According to r2SCAN+rVV10, InGeF3 in P21/m has an electron effective mass m_e* along the b direction of 0.43 m0, an electron effective mass m_e* at 18° from the (001) normal of 1.3 m0 and an electron effective mass in a direction tilted 18 degrees from the a axis of 2.8 m0.
According to r2SCAN+U, MgFeF5 in C2/c has a density ρ of 3.38 g cm⁻³.
At the r2SCAN+U+rVV10 level, CuNpBr6 in C2 shows an enthalpy of formation of -1.14 eV per atom.
At the HSE level, Co2GeS4 in Fd-3m shows a calculated bandgap energy of 0.00 eV.
According to r²SCAN, Ni3Bi4 in C2/m has an electron occupation of the 3d subshell per nickel atom of 8.9, a normalized first moment of the occupied Ni 3d projected density of states about E_F of -1.89 eV, an electron occupation of the 6s subshell per bismuth atom of 1.9, a normalized first moment of the occupied Bi 6s projected density of states about E_F of -11.13 eV, an electron occupation of the 6p subshell per bismuth atom of 3.3 and a normalized first moment of the occupied Bi 6p projected density of states about E_F of -3.23 eV.
According to r²SCAN, HfRhPdIn in F-43m has a Hf 5d partial density of states at the Fermi level per eV per Hf atom of 0.62, a Rh 4d partial density of states at the Fermi level per eV per Rh atom of 0.67, a Pd 4d partial density of states at the Fermi level per eV per Pd atom of 0.31, an In 5s partial density of states at the Fermi level per eV per In atom of 0.039 and an In 5p partial density of states at the Fermi level per eV per In atom of 0.45.
According to r²SCAN, BaMgZnV2O8 in Iba2 has a mean Bader charge on barium atoms of 1.64 e, a mean Bader charge on magnesium atoms of 1.77 e, a mean Bader charge on zinc atoms of 1.42 e, a mean Bader charge on vanadium atoms of 2.25 e and a mean Bader charge on oxygen atoms of -1.17 e.
At the r²SCAN level, Ti6BiN in R-3m shows an enthalpy of formation of -0.57 eV per atom.